ωB97X-D3(BJ) run on bimolecular gas-phase addition step H₂ + OsO₄ → OsH(O)₃(OH) finished: Hirshfeld charge on the Os in the first reactant = 0.97 e, H-H distance (reacting bond in the second reactant) = 0.76 Å, H-H Mayer bond order (reacting bond in the second reactant) = 1.00